Calculated properties

r2SCAN predicts that Al on the Si site at the tetragonal MoSi₂(110)/Si-terminated 3C-SiC(111) coincidence interface (one solute atom per 0.71 nm², matched at 4:9 surface cells, rotated by 0.1°, SiC strained by -2% and -2.3%) (remark: not checked against measurements; an idealized interface, with no sites tried inside the SiC) has a ΔE_FS of a substitutional solute, bulk MoSi₂ site to MoSi₂ fracture surface (negative if bound) of -0.22 eV. r2SCAN predicts that Mn substituting for Mo at the tetragonal MoSi₂(110)/Ti-terminated TiN(111) coincidence interface (one solute atom per 0.71 nm², matched at 4:9 surface cells, rotated by 0.1°, TiN strained by 0.9% and 0.6%) (remark: not checked against measurements; an idealized interface, with no sites tried inside the TiN; the conductor would break within itself first) has an energy of segregation to the TiN free surface created by fracture, from a substitutional site in bulk MoSi₂ (negative if exothermic) of 0.77 eV.